Simulation summary

The reaction Si-O + HCl → Si-Cl + H-O of one molecule with one Si-O bond in amorphous-phase SiO2 (at one 1.63 Å bond picked for a low product, with the attacked Si bonded to 4 O, and the leaving O to 2 Si at an angle of 143° to the bond, in the product) was studied in r2SCAN+rVV10 (remark: a learned potential made the glass), where its r(Si_attacked–O_leaving) equals 2.90 angstrom, its r(Si_attacked–Cl_molecule) equals 2.03 angstrom, its distance of the transferred hydrogen atom from the molecule's chlorine atom equals 2.93 angstrom and its leaving O–transferred H separation equals 0.97 angstrom.
The reaction Si-O + HCl → Si-Cl + H-O of one molecule with one Si-O bond in organosilicate glass (SiCOH) in porous form (methyl:Si = 2:3, cell formula Si27C18O45H54) (at one 1.62 Å bond picked as typical, with the attacked Si bonded to 3 O and 1 C, and the leaving O to 2 Si at an angle of 141° to the bond, in the product) was studied in r2SCAN+rVV10 (remark: the glass is a bond-switching model), where its r(Si_attacked–O_leaving) equals 3.43 angstrom, its r(Si_attacked–Cl_molecule) equals 2.04 angstrom, its distance of the transferred hydrogen atom from the molecule's chlorine atom equals 2.93 angstrom and its leaving O–transferred H separation equals 0.97 angstrom.